Calculated properties

LAK on r2SCAN geometries gives a Ga atom (bonded to 4 O at 1.85 to 1.88 Å) in amorphous InGaZnO_x (In/Ga/Zn molar ratio 3/2/1) (quenched, defect-free, sample ID 6) (remark: such values missed their lab check; a learned potential made the glass) a nuclear quadrupole coupling constant C_Q of ⁷¹Ga of 11.2 MHz.